First-principles data

1. amorphous B$_{61}$C$_{27}$N$_{12}$ (at.%, 1.921 g/cc): r2SCAN+rVV10 (remark: a learned potential made the glass) Young's modulus 186.764 GPa, mean coordination 3.703, mean bond length 1.618 Å, formation energy 0.066 eV/atom, pressure -5.193 GPa
2. amorphous C$_{58}$H$_6$Si$_{36}$ (2.728 g/cc): r2SCAN+rVV10 (remark: a learned potential made the glass) Young's modulus 271.358 GPa, mean bond length 1.838 Å, formation energy 0.319 eV/atom, pressure -4.176 GPa
3. amorphous C61H39 at 1.680 g/cm³: r2SCAN+rVV10 (remark: a learned potential made the glass) Young's modulus 89.333 GPa, mean coordination 3.243, mean bond length 1.437 Å, formation energy 0.146 eV/atom, pressure 3.490 GPa
4. amorphous C$_{59}$H$_{32}$Si$_9$ (2.151 g/cc): r2SCAN+rVV10 (remark: a learned potential made the glass) Young's modulus 170.078 GPa, mean coordination 3.516, mean bond length 1.618 Å, formation energy 0.247 eV/atom, pressure 6.302 GPa
5. amorphous B$_{56}$C$_{39}$H$_5$ (2.531 g/cc): r2SCAN+rVV10 (remark: a learned potential made the glass) Young's modulus 360.175 GPa, mean coordination 4.507, mean bond length 1.659 Å, formation energy 0.350 eV/atom, pressure 5.515 GPa
6. amorphous Si88C12 at 2.257 g/cm³: r2SCAN+rVV10 (remark: a learned potential made the glass) Young's modulus 121.311 GPa, mean bond length 2.284 Å, formation energy 0.289 eV/atom, pressure -4.234 GPa
7. amorphous C65H35 at 1.858 g/cm³: r2SCAN+rVV10 (remark: a learned potential made the glass) Young's modulus 127.515 GPa, mean coordination 3.267, mean bond length 1.447 Å, formation energy 0.223 eV/atom, pressure 4.120 GPa
8. amorphous Si$_{91}$O$_9$ (at.%, 2.335 g/cc): r2SCAN+rVV10 (remark: a learned potential made the glass) Young's modulus 113.343 GPa, mean bond length 2.289 Å, formation energy -0.121 eV/atom, pressure 0.537 GPa